When Na4Y3InO8 [R-3m] is calculated with r2SCAN, the energy above the hull (EAH) is 30 meV atom⁻¹, the cohesive energy E_c is 5.34 eV atom⁻¹ and the D_calc is 4.65 g/cm3.